Computed values

According to ωB97M(2)//PBE0-D3(BJ), the gas-phase reaction ZrCp(OEt)3 → ZrCp(OEt)2 + OEt (remark: not checked against measurements) has a BDE_298 of 447.1 kJ mol⁻¹.